Calculated properties

Ti$_{4}$TaAl$_{5}$ (space group No. 10), neutral missing Al atom (v$_\text{Al}$) (site 1 of 3), 30 atoms per supercell, pure elements as reference by hybrid DFT (HSE06) (remark: doubtful: it includes the strain energy of another functional's geometry) → defect formation energy 3.26 eV